Calculations on TaWS<sub>2</sub>Se<sub>2</sub> (P3m1) (ε<sub>biax</sub> = -0.8% in the (0001) plane) with vdW-DF-cx yield a theoretical band gap of 0.0 eV.

Calculations on Cr2SeTe (Amm2) with RPBE (remark: doubtful: it includes the strain energy of another functional's geometry) yield a formation energy of -0.1 eV per atom.

With PET-OMat-S (machine-learned potential), we obtain for stannite Cu<sub>2</sub>ZnGeTe<sub>4</sub> ((100)-plane biaxial strain: +2%, cell clamped out of plane) an energy relative to the unstrained cell of 6.857 meV/atom and a mean in-plane stress, positive in tension of 1.873 GPa.

Experiment gives unstrained InAs (F-43m) a shear modulus of 28 GPa and a Young's modulus of 76 GPa (polycrystal). Calculations on InAs (P63mc) (on the lattice of InSb) with PBE+D3(BJ) (remark: doubtful) yield a shear modulus (Hill average) of 19.70 GPa, a Young's modulus (Hill average) of 42.26 GPa, an elastic constant C11 of 44.37 GPa, an elastic constant C12 of 5.90 GPa, an elastic constant C13 of -0.68 GPa and an elastic constant C33 of 50.37 GPa.

Calculations on HgBiO<sub>2</sub> (P6<sub>3</sub>/mmc) (3 GPa) with DFT (PBE) yield a volume of 19 Å³ per atom.

With DFT (PBEsol), we obtain for PbSiP2 (P3m1) (remark: doubtful: the gap is so narrow that the bands may be inverted) an electron effective mass of 0.34 electron masses.

Calculations on Pb<sub>2</sub>SnHfS<sub>6</sub> (Amm2) with MACE-MPA-0 (machine-learned potential) (remark: doubtful: it relaxed to a cell whose proportions differ from the given one's by over 8%; without LO-TO splitting) yield a highest zone-center phonon of 337 cm⁻¹.

Calculations on BaSrZrNbO6 (F-43m) with TPSS yield a density of states within about 0.2 eV of the Fermi level of 0.205 states/eV per atom.

With DFT (PBEsol), we obtain for Ta<sub>3</sub>CN<sub>2</sub> (Amm2) a volume of 11 Å³ per atom.

Calculations on SnGe<sub>9</sub>Si<sub>6</sub> (P3m1) (ε_[0001] = -0.5%, uniaxial) with GFN1-xTB (tight binding) yield an energy relative to the unstrained cell of 0.220 meV/atom and a uniaxial stress, positive in tension of -0.606 GPa.

With DFT (PBEsol), we obtain for Fe<sub>2</sub>AlO<sub>4</sub> spinel (Fd-3m) (remark: doubtful: the average over energy may be far from the value at the Fermi level itself, and can even change the other way) a spin polarisation near the Fermi level of -71.77 %.

With PBE+D3(BJ), we obtain for AgLi5AlSn (R3m) a density of states within about 0.2 eV of the Fermi level of 0.312 states/eV per atom.

Calculations on MgCaO<sub>2</sub> (R-3m) with GLLB-SC yield a theoretical smallest direct gap of 8.010 eV.

With DFT (PBE), we obtain for Sc<sub>3</sub>InN<sub>4</sub> (Pm-3m) (ε<sub>biax</sub> = -2.4% in the (001) plane) a volume of 12 Å³ per atom.

Calculations on Tl<sub>4</sub>AgInH<sub>8</sub> (Cmmm) with DFT-LDA yield a theoretical band gap of 0.0 eV.

Calculations on Ba<sub>2</sub>ZrTiO<sub>6</sub> (P4/mmm) (ε<sub>biax</sub> = +2.4% in the (001) plane) with rigid-ion Morse (force field) yield a volume of 14 Å³ per atom.